Computed values

Formula; Symmetry; System; Method; Remark; Result
Li₂BaMg₂Si₂; R3̄m, no. 166; (101̄0) surface, 6.5 Å thin film; rMS-RPBEl; doubtful: it includes the strain energy of another functional's geometry; surface formation energy 0.9 J/m²
Sr₆RhSb₂; -; (10-10) film, approximately 8 Å thick, indexed in the unit cell of the ordered structure; HSE06; -; work function Φ 2.6 eV
Mo₄S₅Se₂Te; -; sheet; r2SCAN+rVV10; doubtful; VBM depth below vacuum 5.5 eV
Sc3NiCu2; Cmmm; neutral Sc-on-Ni antisite, 24-atom cell, from the pure elements; MACE-MPA-0 (machine-learned potential); -; formation energy E_f 2.0 eV
Cd₄HgZnS₆; P3m1, no. 156; neutral Cd vacancy (V_Cd) (site 4 of 4), 36 atoms per supercell, pure elements as reference; MACE-MPA-0 (machine-learned potential); -; formation energy E_f 3.0 eV
Pt₂AgSe₄; P2/m, no. 10; Cl dopant on a Se site (Cl_Se) (next to 1 Ag and 3 Pt), substitution level 1/16; MACE-MPA-0 (machine-learned potential); -; ΔE_sub 0.4 eV
AgZn₂GaSe₄; Pm, no. 6; -; r2SCAN50; -; "calculated largest gap near EF 3.057 eV; calculated gap between the highest occupied and lowest unoccupied levels 3.057 eV"
Rb₂CuCl₂Br₂; P2₁/c, no. 14; -; MS-PBEl; doubtful: the moment doesn't fit the electron count, so bands are partly filled on this k-mesh; largest local magnetic moment (spin contribution) 0.194 Bohr magnetons